Calculated properties

NbMoAl6 (#123), under uniaxial strain of -4.5% in the [001] direction / SevenNet-0 (machine-learned potential) / strain energy per atom: 13.78 meV/atom / axial stress under uniaxial loading (tensile positive): -6.715 GPa
Eu2CuAu3Sn4 (C222) / PET-OMat-S (machine-learned potential) / formation energy: -0.47 eV atom⁻¹